At the PBEsol level, TaRhGe (Pnma) shows an energy of formation of -0.61 eV per atom.
At the r2SCAN level, LiAg₂F₄ (I4̄2m) shows an energy of formation of -1.74 eV per atom.